Computed values

With DFT-r2SCAN, we obtain for W_Ga-substituted α-Ga2O3 (R-3c) at an W fraction of 1.56% on the Ga site, 6.5×10²⁰ cm⁻³ (periodic array of neutral dopants, at the undoped r2SCAN lattice, site symmetry 3) (remark: not checked against measurements) an avg. NN bond length at the W atom of 2.087 Å, a shortest nearest-neighbour bond length at the tungsten atom of 2.063 Å, a longest bond distance from W to its first coordination shell of 2.111 Å, an off-site displacement of the tungsten atom of 0.05 Å, a total magnetic moment per dopant of 2.93 μ_B and an average first-nearest-neighbor (1NN) distance at the host site prior to substitution of 1.999 Å.